Computed values

[DFT-r2SCAN] SnAt2, 2D form (remark: doubtful: it includes the strain energy of another functional's geometry): formation energy = -0.65 eV atom⁻¹
[SevenNet-0 (machine-learned potential)] Cu3TiHf [P4mm, no. 99], 1 + 1 superlattice: formation energy = -0.14 eV atom⁻¹
[AM05] MnP-type PdSi [Pnma] (remark: doubtful: it includes the strain energy of another functional's geometry): formation energy = -0.64 eV atom⁻¹ [expt.: formation enthalpy = -57.8 kJ/mol]
[DFT-PBEsol] SmCoSi [P4/nmm]: formation energy = -0.68 eV atom⁻¹